DFT-LDA run on substitutional Co on Al sites at the Σ3 (112)[1-10] STGB in CsCl-structured NiAl, 2.49 solutes per nm² of boundary finished: magnetic moment of the Co solute = 0.93 μ_B
DFT (PBEsol) run on Co at the Σ = 9 (114)[1-10] symmetric tilt grain boundary in bcc W, sitting substitutionally on W positions, solute excess counted as 4.69 solute atoms per nm² (remark: the functionals differ on the solute's moment) finished: magnetic moment of the Co solute = 0.00 μ_B